Relaxed structures from a DFT study of N on O's site near the interface of amorphous Al2O3 on amorphous InGaZnO4

They can include metastable forms and reference structures, such as a clean host or a free molecule. Learned potentials proposed many of the starting structures, and made any amorphous part.

A periodic cell (Al52Ga20In20NO157Zn20, charge +5), relaxed in r2SCAN:
270
Lattice="11 0 0 0 11 0 0 0 25.6374" pbc="T T T"
In 3.568 6.867 0.043
O 7.622 9.481 0.347
O 0.395 9.88 0.292
Ga 8.255 3.705 0.361
In 2.489 3.818 0.519
Zn 7.056 0.311 0.607
Zn 3.562 0.773 0.592
O 5.634 7.19 0.805
O 1.591 7.572 0.852
O 8.955 5.269 1.109
In 10.952 6.119 1.052
In 9.47 9.052 1.074
Ga 5.746 5.303 1.232
O 6.037 3.315 1.316
O 3.849 5.271 1.287
Zn 10.882 2.868 1.643
O 0.444 0.998 1.73
O 3.106 2.201 1.723
O 8.992 2.591 1.695
N 3.49 9.961 1.679
Zn 1.548 9.237 1.814
O 4.434 9.354 1.952
O 0.897 4.434 2.12
O 6.216 0.363 2.339
O 9.768 7.425 2.516
O 9.04 10.432 2.603
Ga 6.109 2.132 2.68
O 6.423 5.638 3.033
Zn 8.584 5.694 3.003
Ga 10.592 0.225 3.127
O 0.581 9.586 3.43
Ga 2.982 1.956 3.516
Zn 8.981 2.726 3.629
O 1.259 6.743 3.567
Ga 1.443 4.86 3.846
O 4.742 2.583 3.908
Ga 10.829 7.851 3.961
In 7.509 10.745 4.038
O 7.299 2.012 4.129
Zn 5.155 4.588 4.138
O 2.956 0.231 4.152
O 6.027 9.196 4.165
O 9.474 4.451 4.284
O 1.776 3.007 4.372
O 3.337 5.17 4.413
Zn 2.977 7.017 4.413
O 10.308 1.362 4.544
In 6.314 7.242 4.525
Zn 1.641 9.942 5.019
O 8.183 6.792 5.148
In 4.543 10.307 5.109
O 3.147 8.666 5.193
Ga 5.755 2.277 5.574
Zn 0.095 3.039 5.588
O 6.26 4.063 5.693
O 0.952 4.963 5.737
O 10.829 8.115 5.744
O 8.718 10.087 5.669
O 6.175 0.469 5.778
In 8.515 4.822 6.096
O 5.098 6.653 6.114
In 2.805 3.967 6.256
O 4.028 2.144 6.493
In 9.875 0.568 6.593
In 8.868 8.194 6.736
O 0.964 10.68 6.685
Zn 0.419 6.484 6.771
O 9.546 2.73 6.861
O 1.359 2.634 7.148
Zn 2.441 0.993 7.16
In 3.918 7.933 7.185
O 4.278 10.077 7.226
Zn 5.739 5.226 7.425
O 9.614 6.189 7.45
O 1.835 7.583 7.665
In 6.574 10.721 7.745
O 7.097 8.677 7.822
O 4 4.395 7.889
O 7.515 4.502 7.914
Ga 0.885 9.221 7.878
O 8.527 0.436 8.238
O 6.088 1.848 8.412
Ga 4.393 2.627 8.456
In 8.096 2.578 8.538
O 10.18 8.879 8.475
In 0.306 3.083 8.883
O 3.319 1.06 8.973
Zn 8.698 5.512 9.102
O 0.026 1.017 9.192
O 5.812 6.089 9.231
O 4.219 8.287 9.224
Ga 3.924 10.175 9.158
O 1.986 9.711 9.322
O 9.521 3.786 9.682
Zn 2.204 7.63 9.743
In 6.359 8.086 9.719
O 5.72 10.422 9.753
Zn 1.644 0.47 10.07
O 1.748 3.893 10.068
Ga 9.99 7.905 10.091
O 8.32 7.046 10.234
In 9.456 0.176 10.276
O 4.553 3.343 10.298
Ga 4.686 5.233 10.373
O 0.467 6.899 10.417
Zn 6.043 1.296 10.493
O 7.948 1.674 10.543
O 3.174 6.335 10.809
Ga 2.939 2.968 11.216
O 9.722 9.353 11.222
O 2.182 1.365 11.633
In 9.133 2.922 11.749
In 1.233 5.304 11.655
O 3.365 9.342 11.801
O 5.886 8.466 11.947
O 5.44 5.895 12.016
Zn 7.537 6.337 12.025
Ga 4.215 7.497 11.966
O 10.149 0.977 12.188
O 5.195 1.217 12.2
O 10.975 3.608 12.325
O 8.165 4.615 12.441
Zn 4.949 10.329 12.396
O 2.861 4.155 12.588
Ga 0.856 1.222 12.896
Ga 9.779 8.968 13.035
O 8.28 7.806 13.218
Ga 2.246 9.1 13.28
Zn 4.377 4.868 13.448
O 0.5 8.264 13.371
O 3.222 7.35 13.481
Ga 5.977 1.983 13.644
O 0.52 5.582 13.633
O 7.865 2.156 13.669
Ga 6.662 8.47 13.78
O 1.453 10.737 13.815
O 5.907 3.791 13.956
Al 10.986 3.97 14.129
Al 7.722 4.093 14.074
O 6.199 10.219 14.06
O 0.54 2.237 14.386
O 9.49 10.047 14.495
Al 0.587 6.983 14.614
In 9.328 1.144 14.86
O 9.346 3.803 14.896
O 7.408 5.622 15.025
O 3.015 9.234 15.09
O 5.676 7.638 15.213
O 5.32 1.484 15.344
O 4.085 5.688 15.308
Al 3.577 7.512 15.3
O 10.148 7.279 15.568
Al 1.831 10.45 15.569
O 2.986 3.36 15.738
O 1.918 6.755 15.703
Al 6.15 10.958 15.672
Al 5.774 5.74 15.829
O 0.616 4.218 15.958
Al 2.396 5.023 16.023
Al 8.595 6.529 16.032
Al 9.762 9.03 15.959
Al 1.314 2.479 16.093
O 7.807 0.338 16.216
O 2.164 0.97 16.297
O 8.126 8.305 16.291
Al 4.537 2.776 16.368
O 0.374 9.712 16.366
O 10.431 1.884 16.62
Al 9.728 3.607 16.717
O 5.684 4.134 16.745
O 5.47 9.79 16.798
Al 6.459 8.254 16.895
O 8.886 5.199 17.204
O 8.017 2.867 17.255
O 3.89 7.667 17.26
O 6.61 6.426 17.358
Al 7.204 4.379 17.625
Al 7.877 1.206 17.758
O 2.413 5.198 17.796
Al 4.11 9.312 17.816
O 2.665 10.181 17.773
O 4.221 1.973 17.896
O 1.476 2.592 18.047
Al 2.568 1.06 18.146
Al 0.903 9.621 18.089
Al 2.646 6.864 18.277
O 10.269 3.561 18.525
O 1.298 7.955 18.526
O 6.424 0.637 18.588
Al 10.793 1.796 18.648
O 10.133 9.13 18.626
Al 1.134 4.285 18.693
O 6.701 8.55 18.671
O 0.79 0.242 18.847
O 9.2 0.817 18.851
O 0.104 5.745 19.032
Al 7.163 6.836 19.122
O 7.396 4.789 19.342
Al 9.393 5.064 19.252
O 8.905 6.858 19.314
Al 10.641 7.472 19.254
Al 5.034 1.606 19.459
O 4.564 9.367 19.636
Al 6.326 10.121 19.585
Al 9.324 10.267 19.711
O 3.313 0.944 19.888
O 3.423 6.696 19.869
O 1.915 4.21 20.348
O 5.929 6.479 20.359
O 0.372 1.957 20.464
O 5.893 2.873 20.487
O 7.806 9.943 20.538
Al 0.838 0.233 20.733
Al 4.74 7.776 20.672
O 5.56 0.377 20.838
Al 6.102 4.699 20.808
O 1.986 9.838 20.854
Al 3.705 10.514 20.91
O 9.652 4.753 20.991
O 0.021 7.523 21.002
Al 2.899 5.505 21.059
O 10.286 10.441 21.13
Al 1.277 3.003 21.483
Al 6.558 1.703 21.804
O 4.335 4.676 21.752
Al 10.956 5.799 21.821
Al 1.594 8.23 21.754
O 3.47 8.216 21.876
O 5.882 8.641 21.997
O 1.713 6.319 22.099
Al 7.405 9.566 22.222
O 8.196 2.424 22.271
O 7.072 4.949 22.366
O 2.662 2.43 22.513
Al 8.762 4.269 22.451
O 0.908 0.488 22.571
O 0.426 4.021 22.616
O 3.865 10.885 22.778
Al 4.095 3.361 22.931
Al 10.475 10.266 22.893
O 6.976 0.166 22.999
O 8.934 9.088 23.04
O 9.705 5.97 23.127
O 5.538 2.347 23.153
O 0.642 8.891 23.22
Al 2.427 0.81 23.272
Al 4.407 8.328 23.345
Al 5.363 0.022 23.79
Al 6.446 5.846 23.781
Al 9.182 7.486 23.814
Al 8.698 1.762 23.855
O 4.881 6.657 23.871
O 9.314 3.561 24.233
O 9.955 0.533 24.267
Al 0.102 3.939 24.303
O 7.494 7.19 24.323
O 2.887 8.378 24.487
O 5.402 9.349 24.477
O 4.031 3.504 24.715
Al 1.079 8.473 24.887
O 2.163 0.554 24.969
Al 5.732 2.778 25.052
O 6.581 4.615 25.095
O 1.07 5.156 25.15
O 7.5 2.017 25.167
O 10.267 7.683 25.232
O 5.22 0.952 25.312
O 0.604 2.598 25.36
Al 6.517 8.28 25.367
Al 0.449 0.735 25.531

A periodic cell (Al52Ga20In20NO157Zn20, charge +5), relaxed in r2SCAN:
270
Lattice="11 0 0 0 11 0 0 0 25.6374" pbc="T T T"
In 3.649 7.034 0.214
Ga 8.298 3.698 0.37
O 7.665 9.511 0.353
O 0.423 9.849 0.366
Zn 7.091 0.338 0.545
Zn 3.541 0.798 0.614
In 2.543 3.865 0.613
O 1.554 7.466 0.796
O 5.73 7.239 0.883
In 10.925 6.081 0.975
O 8.95 5.266 1.146
In 9.486 9.048 1.101
Ga 5.812 5.33 1.213
O 6.024 3.32 1.347
O 3.912 5.334 1.361
O 9.029 2.603 1.728
Zn 10.938 2.875 1.678
O 0.416 0.989 1.789
O 3.056 2.191 1.857
Zn 1.497 9.023 1.869
N 3.749 10.207 2.015
O 3.569 8.95 2.105
O 0.906 4.484 2.16
O 6.411 0.417 2.313
O 9.81 7.412 2.53
Ga 6.118 2.14 2.702
O 9.115 10.277 2.795
O 6.5 5.631 3.012
Zn 8.679 5.662 3.051
O 4.013 10.798 3.054
Ga 10.622 0.209 3.197
O 0.693 9.624 3.5
Zn 8.99 2.726 3.638
O 1.306 6.835 3.579
Ga 2.975 1.993 3.682
Ga 1.489 4.953 3.865
O 4.762 2.627 3.978
Ga 10.831 7.889 3.978
Zn 5.142 4.657 4.06
In 7.502 10.783 4.065
O 7.314 2.018 4.192
O 6.054 9.265 4.23
Zn 3.054 7.16 4.307
O 1.768 3.135 4.431
O 9.553 4.404 4.374
In 6.428 7.308 4.357
O 3.371 5.282 4.486
O 10.291 1.352 4.628
O 2.834 0.635 5.065
O 8.252 6.808 5.12
Zn 1.582 9.939 5.178
In 4.518 10.269 5.232
O 3.08 8.695 5.332
Ga 5.851 2.403 5.567
Zn 0.088 3.156 5.571
O 6.448 4.174 5.564
O 0.95 5.117 5.769
O 10.755 8.201 5.755
O 6.029 0.605 5.898
O 8.457 10.165 5.897
O 5.242 6.774 5.966
In 8.508 4.851 6.144
In 2.78 4.293 6.436
In 9.802 0.623 6.647
O 4.33 2.887 6.768
Zn 0.36 6.587 6.815
In 8.822 8.187 6.759
O 0.792 10.723 6.781
Zn 2.298 1.125 6.924
O 9.568 2.848 6.99
Zn 5.715 5.219 7.104
O 1.423 2.82 7.181
In 3.877 7.718 7.217
O 4.552 9.822 7.286
O 9.566 6.186 7.495
O 1.741 7.647 7.728
In 6.674 10.592 7.709
O 3.896 5.501 7.92
Ga 0.832 9.284 7.949
O 7.311 4.607 8.033
O 7.176 8.555 8.024
O 8.524 0.51 8.319
Ga 4.445 2.349 8.534
O 10.121 8.949 8.512
O 6.119 1.675 8.62
In 7.995 2.636 8.645
O 3.286 0.894 8.699
In 0.175 3.159 8.829
Ga 3.957 10.031 9.08
O 0.037 1.102 9.218
Zn 8.667 5.542 9.151
O 4.192 8.145 9.264
O 1.993 9.708 9.378
O 9.419 3.825 9.748
Ga 4.106 5.362 9.8
Zn 2.037 7.701 9.813
O 5.705 10.277 9.814
In 6.358 8.082 9.913
Zn 1.701 0.532 9.968
O 4.252 3.473 9.997
O 1.608 4.021 10.009
Ga 9.92 8.002 10.104
In 9.506 0.236 10.319
O 8.319 7.059 10.303
O 0.312 6.92 10.444
Zn 6.161 1.026 10.611
O 7.967 1.668 10.637
O 5.485 6.252 10.649
O 2.897 6.339 10.858
Ga 2.793 3.083 11.166
O 9.694 9.416 11.277
O 2.162 1.421 11.556
In 1.065 5.329 11.682
In 9.109 2.922 11.844
Ga 4.266 7.406 11.806
O 3.367 9.19 11.868
O 5.921 8.428 12.082
O 5.149 1.17 12.207
Zn 8.197 6.443 12.186
O 10.136 0.946 12.294
O 10.993 3.537 12.345
O 8.153 4.65 12.483
Zn 4.938 10.257 12.519
O 2.752 4.176 12.59
Ga 0.867 1.333 12.891
Ga 9.835 9.162 13.116
Ga 2.167 9.228 13.236
O 8.39 7.939 13.333
O 0.529 8.306 13.372
O 3.804 6.904 13.467
Ga 5.877 2.075 13.614
Zn 4.14 4.923 13.639
O 0.202 5.654 13.594
O 7.77 2.215 13.67
O 1.528 10.845 13.825
O 5.81 3.91 13.855
Ga 6.673 8.449 13.852
Al 7.665 4.12 14.103
O 6.213 10.213 14.105
Al 10.959 3.978 14.158
O 0.573 2.273 14.419
Al 0.516 7 14.622
O 9.561 10.126 14.631
In 9.309 1.226 14.901
O 9.316 3.714 14.923
O 3.034 9.136 14.922
O 7.45 5.658 15.046
O 5.302 1.527 15.322
Al 3.672 7.447 15.263
O 5.721 7.639 15.296
O 1.966 6.708 15.499
O 4.124 5.669 15.584
Al 1.951 10.444 15.597
Al 6.152 0.006 15.685
O 3.003 3.395 15.736
O 10.175 7.318 15.69
O 0.617 4.253 15.95
Al 5.834 5.748 15.908
Al 1.333 2.493 16.102
Al 2.402 5.046 16.085
Al 8.598 6.572 16.131
Al 9.812 9.073 16.117
O 7.795 0.398 16.232
O 2.231 1.003 16.281
O 8.141 8.358 16.333
O 0.492 9.693 16.349
Al 4.556 2.811 16.386
O 10.478 1.892 16.654
O 5.79 4.1 16.741
Al 9.758 3.602 16.764
O 5.48 9.823 16.814
Al 6.483 8.294 16.935
O 8.908 5.184 17.226
O 8.075 2.854 17.331
O 3.873 7.701 17.278
O 6.675 6.447 17.394
Al 7.257 4.352 17.688
O 2.719 10.197 17.685
Al 7.895 1.2 17.804
O 2.395 5.246 17.83
O 4.259 2.011 17.912
Al 4.153 9.32 17.864
O 1.516 2.62 18.045
Al 2.607 1.092 18.142
Al 0.969 9.633 18.074
Al 2.686 6.887 18.348
O 10.138 9.144 18.514
O 6.439 0.643 18.625
O 10.309 3.568 18.561
O 1.341 7.989 18.568
Al 10.829 1.799 18.651
Al 1.137 4.31 18.735
O 6.69 8.567 18.708
O 0.85 0.244 18.834
O 9.241 0.797 18.853
O 0.12 5.774 19.023
Al 7.186 6.851 19.165
Al 9.433 5.099 19.265
O 8.922 6.894 19.297
Al 10.671 7.486 19.272
O 7.419 4.809 19.384
Al 5.059 1.626 19.485
Al 6.336 10.137 19.637
O 4.569 9.383 19.675
Al 9.351 10.243 19.698
O 3.348 0.945 19.878
O 3.456 6.697 19.922
O 1.94 4.214 20.377
O 5.955 6.496 20.403
O 0.414 1.952 20.452
O 5.911 2.893 20.514
O 7.835 9.956 20.553
Al 0.87 0.233 20.733
Al 4.761 7.788 20.73
O 5.578 0.399 20.875
Al 6.125 4.717 20.855
O 2.022 9.85 20.871
Al 3.726 10.538 20.943
O 9.675 4.792 20.996
O 0.017 7.583 21.011
Al 2.904 5.515 21.119
O 10.325 10.424 21.107
Al 1.282 3.006 21.498
Al 6.575 1.737 21.843
O 4.353 4.698 21.811
Al 10.96 5.87 21.808
Al 1.592 8.223 21.761
O 3.479 8.212 21.923
O 5.897 8.673 22.012
O 1.712 6.316 22.141
Al 7.418 9.595 22.241
O 8.226 2.446 22.295
O 7.102 4.962 22.404
Al 8.818 4.308 22.473
O 0.911 0.505 22.569
O 2.667 2.447 22.553
O 0.383 3.974 22.627
O 3.872 10.912 22.802
Al 10.495 10.271 22.885
O 6.985 0.192 23.031
Al 4.093 3.385 22.987
O 8.948 9.116 23.043
O 9.713 5.992 23.131
O 5.551 2.385 23.186
O 0.661 8.909 23.241
Al 2.42 0.819 23.301
Al 4.394 8.337 23.403
Al 5.363 0.042 23.819
Al 6.465 5.868 23.807
Al 9.194 7.511 23.805
Al 8.731 1.774 23.87
O 4.915 6.695 23.961
O 9.971 0.522 24.291
O 9.344 3.567 24.28
Al 0.151 3.86 24.32
O 7.518 7.214 24.334
O 2.907 8.415 24.539
O 5.424 9.371 24.502
O 4.038 3.506 24.779
Al 1.101 8.469 24.893
O 2.159 0.523 24.99
Al 5.741 2.787 25.084
O 6.604 4.635 25.13
O 7.522 2.043 25.177
O 1.091 5.078 25.163
O 10.255 7.696 25.234
O 5.225 0.978 25.341
O 0.609 2.548 25.415
Al 6.553 8.308 25.379
Al 0.462 0.705 25.583

A periodic cell (Al52Ga20In20NO157Zn20, charge +5), relaxed in r2SCAN:
270
Lattice="11 0 0 0 11 0 0 0 25.6374" pbc="T T T"
In 3.635 7.132 0.176
O 0.318 9.91 0.203
Zn 3.545 1.226 0.276
O 7.645 9.489 0.302
In 2.387 4.137 0.355
Zn 7.08 0.292 0.586
Ga 8.299 3.504 0.588
O 1.548 7.604 0.824
O 5.676 7.262 0.855
In 10.863 6.145 0.999
O 8.916 5.157 1.142
Ga 5.795 5.341 1.149
In 9.465 9.065 1.064
O 3.881 5.327 1.186
O 6.37 3.334 1.296
O 0.557 0.966 1.72
Zn 1.529 9.36 1.663
O 9.172 2.435 1.824
Zn 0.044 2.85 1.772
O 0.991 4.509 2.002
O 3.574 0.436 2.123
N 3.306 10.204 2.053
O 6.411 0.359 2.373
O 9.758 7.387 2.477
Ga 6.112 2.109 2.673
O 9.122 10.348 2.684
O 3.89 9.459 2.837
O 6.425 5.607 2.986
Zn 8.569 5.657 3.032
Ga 10.661 0.224 3.13
O 4.441 2.773 3.096
O 0.665 9.582 3.395
O 1.292 6.723 3.528
Zn 8.96 2.66 3.732
Ga 1.521 4.857 3.785
Ga 10.872 7.847 3.867
Zn 5.151 4.432 4.022
O 1.595 2.968 4.092
In 7.543 10.672 4.072
Ga 3.159 2.028 4.184
O 7.179 2.161 4.205
O 9.54 4.411 4.284
O 6.159 9.071 4.306
O 3.37 5.164 4.384
Zn 3.003 7.024 4.376
O 10.276 1.299 4.579
In 6.296 7.088 4.563
O 2.816 0.347 4.879
In 4.557 10.167 5.034
O 8.226 6.782 5.131
Zn 1.519 9.733 5.153
O 3.115 8.594 5.309
Zn 0.163 3.037 5.529
O 6.322 4.209 5.614
O 6.136 0.442 5.657
O 1.032 5.008 5.72
O 10.871 8.148 5.658
Ga 5.994 2.355 5.835
O 4.064 2.481 5.805
O 8.645 10.121 5.825
In 8.58 4.859 6.078
O 5.056 6.62 6.177
In 2.87 4.2 6.361
In 9.938 0.565 6.666
Zn 0.485 6.549 6.742
In 8.916 8.18 6.735
O 0.903 10.643 6.763
Zn 2.512 0.99 6.88
O 9.684 2.744 6.907
O 1.502 2.669 7.043
O 4.425 10.032 7.2
In 3.948 7.932 7.26
Zn 5.815 5.243 7.43
O 9.694 6.219 7.436
In 6.662 10.645 7.584
O 1.853 7.612 7.744
O 6.112 2.065 7.786
O 4.114 4.317 7.946
O 7.602 4.531 7.897
O 7.18 8.63 7.896
Ga 0.917 9.256 7.998
O 8.509 0.482 8.258
In 8.114 2.606 8.521
O 10.203 8.894 8.528
Ga 4.507 2.638 8.603
O 3.377 1.132 8.719
In 0.354 3.088 8.768
O 0.041 1.024 9.109
Zn 8.791 5.516 9.099
Ga 4.022 10.251 9.071
O 5.845 6.071 9.247
O 4.318 8.368 9.282
O 2.104 9.787 9.335
O 5.774 10.671 9.611
O 9.592 3.78 9.662
Zn 2.271 7.704 9.832
In 6.422 8.034 9.765
Zn 1.699 0.57 9.96
O 1.785 3.892 10.011
Ga 10.016 7.914 10.143
In 9.474 0.187 10.235
O 8.379 7.006 10.267
O 4.642 3.31 10.372
Ga 4.752 5.241 10.431
O 7.919 1.749 10.501
O 0.524 6.956 10.472
Zn 6.177 1.124 10.81
O 3.231 6.339 10.8
Ga 2.941 2.997 11.221
O 9.689 9.376 11.236
O 2.213 1.369 11.573
In 9.203 2.954 11.715
In 1.231 5.297 11.658
O 3.336 9.322 11.832
O 5.889 8.521 11.933
Ga 4.24 7.508 11.987
O 10.149 0.992 12.09
O 5.486 5.926 12.053
Zn 7.583 6.323 12.075
O 5.115 1.198 12.335
O 0.082 3.528 12.314
O 8.195 4.59 12.439
O 2.874 4.186 12.573
Zn 4.803 10.322 12.594
Ga 0.845 1.272 12.836
Ga 9.758 8.998 13.055
O 8.271 7.822 13.223
Ga 2.188 9.065 13.277
O 0.458 8.254 13.39
Zn 4.374 4.89 13.472
O 3.212 7.323 13.476
O 0.415 5.583 13.605
Ga 5.963 1.996 13.733
O 7.845 2.124 13.664
Ga 6.655 8.474 13.79
O 1.433 10.752 13.75
O 5.907 3.802 13.973
Al 10.983 3.942 14.118
Al 7.724 4.08 14.065
O 6.161 10.213 14.1
O 0.499 2.185 14.394
O 9.468 10.064 14.514
Al 0.525 6.956 14.624
In 9.315 1.159 14.893
O 9.336 3.757 14.89
O 7.407 5.621 15.009
O 2.975 9.233 15.068
O 5.651 7.632 15.201
O 4.069 5.685 15.32
Al 3.542 7.503 15.298
O 5.304 1.481 15.409
Al 1.791 10.471 15.51
O 10.116 7.286 15.607
O 2.97 3.351 15.729
O 1.887 6.734 15.672
Al 6.134 10.953 15.717
Al 5.767 5.727 15.816
O 0.608 4.206 15.929
Al 2.38 5.014 16.022
Al 9.735 9.043 15.997
Al 1.293 2.466 16.095
Al 8.554 6.539 16.06
O 7.793 0.323 16.238
O 2.151 0.959 16.288
O 8.082 8.323 16.273
O 0.366 9.723 16.34
Al 4.507 2.783 16.403
O 10.415 1.878 16.638
Al 9.706 3.596 16.72
O 5.662 4.135 16.755
O 5.433 9.777 16.808
Al 6.424 8.248 16.892
O 7.99 2.854 17.248
O 8.859 5.179 17.194
O 6.607 6.426 17.337
O 3.854 7.659 17.257
Al 7.186 4.366 17.627
Al 7.845 1.204 17.771
O 2.407 5.19 17.789
Al 4.077 9.299 17.822
O 2.651 10.189 17.797
O 4.177 1.986 17.924
O 1.456 2.592 18.038
Al 0.893 9.623 18.063
Al 2.537 1.054 18.151
Al 2.62 6.851 18.293
O 10.245 3.556 18.522
O 1.283 7.963 18.516
O 6.38 0.641 18.583
Al 10.761 1.797 18.636
O 10.098 9.128 18.561
Al 1.116 4.292 18.688
O 6.665 8.541 18.666
O 0.754 0.241 18.827
O 9.168 0.814 18.853
O 0.095 5.749 18.995
Al 7.143 6.832 19.118
Al 9.396 5.075 19.228
Al 10.621 7.468 19.24
O 7.359 4.786 19.339
O 8.878 6.856 19.268
Al 4.987 1.603 19.477
O 4.54 9.362 19.637
Al 6.293 10.121 19.575
Al 9.298 10.248 19.682
O 3.277 0.932 19.907
O 3.398 6.685 19.888
O 1.923 4.202 20.336
O 0.349 1.955 20.448
O 5.899 6.48 20.358
O 5.831 2.887 20.503
O 7.777 9.936 20.517
Al 0.799 0.23 20.706
Al 4.71 7.775 20.676
O 5.539 0.386 20.84
Al 6.092 4.703 20.795
O 1.94 9.835 20.831
Al 3.659 10.479 20.904
O 9.635 4.769 20.968
O 10.959 7.558 20.978
Al 2.862 5.506 21.093
O 10.245 10.448 21.107
Al 1.253 3.008 21.455
Al 1.531 8.212 21.708
Al 6.533 1.718 21.797
Al 10.926 5.856 21.77
O 4.289 4.693 21.854
O 3.433 8.264 21.858
O 5.851 8.657 22
O 1.682 6.332 22.104
O 8.162 2.454 22.24
Al 7.375 9.585 22.2
O 7.043 4.982 22.343
Al 8.74 4.326 22.433
O 0.873 0.47 22.543
O 2.634 2.417 22.503
O 0.414 4.014 22.592
O 3.857 10.892 22.795
Al 10.445 10.26 22.864
O 6.949 0.188 22.983
Al 4.051 3.328 22.962
O 8.892 9.108 23.037
O 9.672 5.98 23.096
Al 2.386 0.791 23.227
O 5.538 2.403 23.178
O 0.597 8.88 23.191
Al 4.348 8.392 23.34
Al 6.344 5.886 23.718
Al 5.365 0.025 23.799
Al 8.733 1.824 23.805
Al 9.14 7.49 23.78
O 4.819 6.75 23.906
O 9.96 0.588 24.238
O 9.288 3.576 24.205
Al 0.031 3.962 24.258
O 7.455 7.176 24.3
O 2.853 8.481 24.491
O 5.386 9.374 24.489
Al 1.041 8.468 24.843
O 2.116 0.597 24.936
O 3.898 3.194 24.865
Al 5.844 2.806 25.014
O 6.3 4.643 24.992
O 0.927 5.276 25.027
O 7.581 2.012 25.166
O 10.207 7.685 25.215
O 5.319 0.984 25.328
Al 6.522 8.299 25.339
O 0.621 2.681 25.387
Al 0.412 0.775 25.502
